DFT results

Calculations on an In atom (neighbours O at 2.06, 2.09, 2.09, 2.18 and 2.51 Å; nearest metal Zn at 3.03 Å; 3.67 Å from the defect) at an O vacancy (charge +1; the missing O was bonded to 1 In and 2 Ga; nearest metals Ga at 1.5 Å, Ga at 1.7 Å, In at 2.4 Å, In at 3.4 Å and In at 3.7 Å) in InGaZnO4 (amorphous, quench rate = 270 K/ps) with HSE06 on r²SCAN geometries (remark: a learned potential made the glass; this form is never the stable one in HSE06) yield a spin-up minus spin-down s-electron count in the atomic PAW sphere of 0.001 electrons, a p-orbital spin population in the atom's PAW sphere of 0.000 electrons and a spin-up minus spin-down d occupation in the atom's PAW sphere of 0.000 electrons.